DFT results

Task: estimate the DFT-r2SCAN result for Y2IrBr2 [P63/mmc, hexagonal].
Answer: lowest plasma energy ħω_p over all polarisations 0.45 eV, flat-surface solar absorptance 67 %, plasmonic figure of merit −ε′/ε″ at 633 nm 0.00, reflectance R at λ = 633 nm 19 % and visible light transmittance of a film 10 nm thick 59 %